Q: What does PBEsol give for TaFe2Al (P4/mmm) (at the lattice parameters of VFe2Al)?
A: The lowest zone-center optical phonon frequency (negative if imaginary) is 176.6 cm⁻¹.

Q: What does PBEsol give for Ti4Ag3Au5 (I4mm)?
A: The mean atomic volume is 16.7 Å3/atom.